{"formula": "theta-Al2O3", "sg": "C2/m", "case": "Hf on Al's site next to interstitial H, charge +1, spin 1/2, on the Al site with 6 O at a mean 1.93 Å, about Cs symmetry, nucleus: H with 1 O at 1.09 Å and 1 Hf at 2.48 Å, part of the defect and with the most spin", "xc": "PBEsol on HSE06 geometries", "remark": "this charge is never the stable one", "isotropic hyperfine constant a of the ¹H nucleus [MHz]": 140, "¹H anisotropic hyperfine constant b (A∥ = a + 2b) [MHz]": 23.1, "spin density integrated over the atom's Voronoi cell [electrons]": 0.324}
{"formula": "HfSiO4", "sg": "I41/amd", "case": "Y substituting for Hf neighboring interstitial H (Y_{Hf}–H_{i}), charge +1, spin 1/2, about C1 symmetry, nucleus: H with 1 O at 0.99 Å and 1 Y at 2.62 Å, part of the defect, 2.61 Å from the atom with the most spin", "xc": "r²SCAN on HSE06 geometries", "isotropic hyperfine constant a of the ¹H nucleus [MHz]": 0.14, "¹H anisotropic hyperfine constant b (A∥ = a + 2b) [MHz]": 2.17, "spin density integrated over the atom's Voronoi cell [electrons]": 0.001}
{"formula": "monoclinic HfO2", "sg": "P21/c", "case": "Sr on Hf's site next to interstitial H, charge 0, spin 1/2, about C1 symmetry, nucleus: H with 1 O at 0.97 Å, 1 Hf at 2.36 Å and 1 Sr at 2.75 Å, part of the defect, 3.88 Å from the atom with the most spin", "xc": "r²SCAN on HSE06 geometries", "remark": "this charge is never the stable one", "isotropic hyperfine constant a of the ¹H nucleus [MHz]": -0.02, "¹H anisotropic hyperfine constant b (A∥ = a + 2b) [MHz]": 0.95, "spin density integrated over the atom's Voronoi cell [electrons]": 0.000}
{"formula": "wurtzite GaN", "sg": "P63mc", "case": "Mn substituting for Ga neighboring interstitial H (Mn_{Ga}–H_{i}), charge 0, spin 5/2, about C3v symmetry, nucleus: H with 1 N at 1.01 Å and 1 Mn at 1.90 Å, part of the defect, 1.9 Å from the atom with the most spin", "xc": "r²SCAN on HSE06 geometries", "isotropic hyperfine constant a of the ¹H nucleus [MHz]": -4.92, "¹H anisotropic hyperfine constant b (A∥ = a + 2b) [MHz]": 12.9, "spin density integrated over the atom's Voronoi cell [electrons]": 0.123}